HSE06-D3(BJ)//r2SCAN+rVV10 run on amorphous SiO2 slab with an areal density of 4.1 OH per nm², etch step (*O)3Si(OH) + HF(g) + HF(g) → (*O)3SiF + HF(g) + H2O(g) (HF replacing OH, with a second HF as the proton's relay), initial first coordination shell of one Si: four O neighbors at 1.60, 1.63, 1.64, 1.64 Å, in-plane cell area 1.45 nm² (remark: not checked against measurements; one patch of a glass that a learned potential made; one site of one small amorphous model; the surface is metastable, as it has a lower form) finished: co-adsorption energy of both molecules before reaction (negative if bound) = -1.20 eV, reaction energy (from the separated reactants to the separated products) = -0.23 eV, reaction energy (from the separated reactants to the adsorbed products, before desorption) = -1.52 eV, desorption energy of both gaseous products = 1.29 eV
RPBE//r2SCAN+rVV10 run on slab of Si(110) whose top-layer atoms are each capped with one H, etch step (*Si)(*SiH)2SiF + HF(g) + H2O(g) → (*SiH)2SiF2 + *SiH + H2O(g) (HF breaking the Si-Si back bond, with H2O as the proton's relay), 1.25 nm² supercell (remark: not checked against measurements) finished: co-adsorption energy of both molecules before reaction (negative if bound) = -0.38 eV, reaction energy (from the separated reactants to the separated products) = -0.65 eV, reaction energy (from the separated reactants to the adsorbed products, before desorption) = -0.66 eV, desorption energy of the gaseous product = 0.01 eV
RPBE//r2SCAN+rVV10 run on β-Si3N4(0001) with 6.0 × 10^14 cm⁻² NH2 and 6.0 × 10^14 cm⁻² NH, etch step (*N)2(*NH)Si(NH2) + HF(g) + NH3(g) → (*N)2(*NH)SiF + NH3(g) + NH3(g) (HF replacing NH2, with NH3 as the proton's relay), surface unit cell of 1.50 nm² (remark: not checked against measurements) finished: co-adsorption energy of both molecules before reaction (negative if bound) = -0.66 eV, reaction energy (from the separated reactants to the separated products) = -1.14 eV
RPBE//r2SCAN+rVV10 run on H-terminated Si0.5Ge0.5(100)-(2×1) surface with one H per dimer atom, etch step (*Ge)2(*SiH)Ge(OH) + H2O(g) + H2O(g) → (*Ge)2Ge(OH)2 + *SiH2 + H2O(g) (H2O breaking the Ge-Si dimer bond, with a second H2O as the proton's relay), surface unit cell of 1.22 nm² (remark: not checked against measurements; one random arrangement of the alloy) finished: co-adsorption energy of both molecules before reaction (negative if bound) = -0.31 eV, reaction energy (from the separated reactants to the separated products) = 0.22 eV, reaction energy (from the separated reactants to the adsorbed products, before desorption) = 0.30 eV, desorption energy of the gaseous product = -0.07 eV
rev-vdW-DF2//r2SCAN+rVV10 run on hydroxylated m-HfO2(-111) with 2.3 terminal and 2.3 bridging OH plus 2.3 H2O per nm², etch step *Hf + *OH + HF(g) + NH3(g) → *Hf-F + H2O(g) + NH3(g) (HF turning OH into H2O, with NH3 as the proton's relay), surface unit cell of 1.31 nm² (remark: not checked against measurements) finished: co-adsorption energy of both molecules before reaction (negative if bound) = -1.98 eV, reaction energy (from the separated reactants to the separated products) = -0.25 eV, reaction energy (from the separated reactants to the separated products, at the best site found) = -0.46 eV
ωB97M-V//r2SCAN+rVV10 run on germanium (100)-(2×1) whose dimers each hold one SH and one hydrogen, with all SH on the same side of the row, etch step (*Ge)2(*GeH)Ge(SH) + HF(g) + HF(g) → (*Ge)2(*GeH)GeF + HF(g) + H2S(g) (HF replacing SH, with a second HF as the proton's relay), at a site where one Ge atom starts bonded to S at 2.26, Ge at 2.45, Ge at 2.46, Ge at 2.50 Å, 1.28 nm² cell (remark: not checked against measurements) finished: co-adsorption energy of both molecules before reaction (negative if bound) = -0.75 eV, reaction energy (from the separated reactants to the separated products) = 0.14 eV, reaction energy (from the separated reactants to the adsorbed products, before desorption) = -0.57 eV, desorption energy of both gaseous products = 0.71 eV
r2SCAN+rVV10 run on fluorinated anatase TiO2(101), with 5.2 terminal F and 5.2 bridging F per nm², etch step *TiF2 + *O + HF(g) + H2O(g) → *TiF2-F + *O-H + H2O(g) (HF splitting its H-F bond over TiF2 and O, with H2O as the proton's relay), surface unit cell of 1.16 nm² (remark: not checked against measurements) finished: co-adsorption energy of both molecules before reaction (negative if bound) = -0.97 eV, reaction energy (from the separated reactants to the separated products) = 0.43 eV
ωB97M-V//r2SCAN+rVV10 run on ZrO2(-111) (monoclinic, fluorinated surface, 18.0 F/nm²), etch step *ZrF5 + *O + HF(g) + H2O(g) → *ZrF5-F + *O-H + H2O(g) (HF splitting its H-F bond over ZrF5 and O, with H2O as the proton's relay), surface unit cell of 1.33 nm² (remark: not checked against measurements; the surface is metastable, as it has a lower form) finished: co-adsorption energy of both molecules before reaction (negative if bound) = -1.71 eV